compound; symmetry; case; theory; density of states within about 0.4 eV of the Fermi level [states/eV per atom]
SrMg2Sn2; #129; -; SG4; 0.239
C54 TiSi2; -; Mg_Ti center, substituted fraction x = 1/12; HISS; 0.280
AuCuZn2; #59; -; DFT-PBEsol; 0.268
Ni3GeSe4; Amm2; -; hybrid DFT (HSE06); 0.553
W2Mo7Pt3; #6; Hf_Mo center (site 3 of 4), substituted fraction x = 1/14; rVV10; 0.859
Sr2Ir4InSb3; P-4m2; neutral Ir vacancy (site 3 of 3), 40-atom cell; r²SCAN-L; 0.573
CuSbTe; P213; Br substituting for Te, 1 in 8; v2-sregTM; 0.537
Sr2Pd4As3; #5; -; HSEsol; 0.294